First-principles data

## ordered In0.5Ga0.5S0.5Se0.5 (P63mc), two-dimensional (2D) nanosheet, 2-layer-thick film
r2SCAN meta-GGA results
remark: doubtful
electron affinity (EA): 3.80 eV

## ordered Hg0.5Zn0.5S(11-20) surface (P3m1), 3.9 Å thick film
DFT (PBEsol) results
electron affinity (EA): 3.86 eV

## Li6TeO6(10-11) surface (R-3), 10.0 Å thick film
DFT (PBEsol) results
electron affinity (EA): 2.28 eV

## ordered Cd0.5Mg0.5Cl2 (C2/m), two-dimensional (2D) nanosheet, 2-layer-thick film
PBE0 results
electron affinity (EA): 2.99 eV

## zinc-blende Si0.5Ge0.5(110) surface, H-passivated thin film, t = 3.9 Å
DFT-LDA results
electron affinity (EA): 3.03 eV

## orthorhombic perovskite MgGeO3(001) surface, 5.0 Å thick film
r2SCAN meta-GGA results
electron affinity (EA): 3.62 eV

## zinc-blende BP (F-43m), (110) surface, 11.2 Å film
DFT (PBE) results
electron affinity (EA): 5.31 eV

## InAlN2 (Pmn21), (100) surface, 9.9 Å film
WC results
electron affinity (EA): 4.24 eV

## SnSiGe2 (C2/m), (001) surface, 7.1 Å film, hydrogen-capped
DFT-LDA results
electron affinity (EA): 3.93 eV

## ordered Sn0.5Ge0.5SeS, two-dimensional (2D) nanosheet
PBE+D3+SOC results
electron affinity (EA): 5.51 eV

## brucite-type CdH2O2, two-dimensional (2D) nanosheet, 1 monolayer
optB88-vdW results
electron affinity (EA): 2.15 eV

## wurtzite GaP(11-20) surface, 5.7 Å thick film
DFT (PBEsol) results
electron affinity (EA): 4.65 eV
measured: GaP (F-43m): electron affinity = 4 eV (300 K)

## 6R-PbI2 (R-3m), sheet, 1 layer
r2SCAN+rVV10 results
electron affinity (EA): 3.67 eV

## GaBAsSb (R3m), (11-20) surface, 7.7 Å film
HSE06@PBE results
electron affinity (EA): 3.96 eV

## Ge(001) surface, H-passivated thin film, t = 14.4 Å
DFT (PBE) results
electron affinity (EA): 4.04 eV

## ordered Cd0.5Hg0.5S0.5Se0.5(11-20) surface (P3m1), 4.2 Å thick film
DFT-LDA results
electron affinity (EA): 4.15 eV

## orthorhombic perovskite NaSbO3(100) surface, 11.0 Å thick film
DFT (PBEsol) results
electron affinity (EA): 5.33 eV

## Sr2FeH6 (Fm-3m), (111) surface, 4.3 Å film
DFT (PBE) results
remark: doubtful
electron affinity (EA): 1.24 eV

## MgZn2O3(010) surface (Imm2), 4.8 Å thick film
HSE06@PBE results
electron affinity (EA): 3.71 eV

## In2SeS (Cm), sheet, 2 layers
PBE+D3(BJ) results
remark: doubtful
electron affinity (EA): 4.52 eV

## Janus SnSSe (P3m1), sheet, 5 layers
PBE+D3(BJ) results
remark: doubtful
electron affinity (EA): 5.02 eV

## K3P(0001) surface (P63/mmc), 20.3 Å thick film
revPBE+D3(BJ) results
electron affinity (EA): 1.61 eV

## TiSiC2 (P3m1), (11-20) surface, 8.1 Å film
DFT (PBEsol) results
electron affinity (EA): 3.40 eV

## Sb2SeTe2, neutral tellurium-on-selenium antisite defect in a sheet, supercell size: 35 atoms
DFT (PBEsol) results
remark: doubtful
electron affinity (EA): 4.57 eV

## ilmenite KSbO3(11-20) surface, 11.0 Å thick film
DFT (PBE) results
electron affinity (EA): 4.01 eV

## ordered Cd0.5Zn0.5Te(11-20) surface (P3m1), 8.8 Å thick film
DFT-LDA results
electron affinity (EA): 3.77 eV

## HfSeS (Cm), two-dimensional (2D) nanosheet, 1 monolayer
PBE+D3(BJ) results
electron affinity (EA): 5.03 eV

## BiSbSeTe2 (R3m), two-dimensional (2D) nanosheet, 2-layer-thick film
HSE06 hybrid DFT results
remark: doubtful
electron affinity (EA): 5.10 eV

## ordered Ge0.5Sn0.5O2(010) surface (Cmmm), 13.3 Å thick film
DFT (PBE) results
electron affinity (EA): 6.60 eV

## CdI2-type MgCl2, two-dimensional (2D) nanosheet, 4-layer-thick film
HSE06@PBE results
electron affinity (EA): 1.94 eV

## Ge2TeS, sheet
PBE0@PBE results
electron affinity (EA): 2.83 eV

## Al2AsSb (P3m1), (11-20) surface, 12.5 Å film
r2SCAN meta-GGA results
electron affinity (EA): 3.82 eV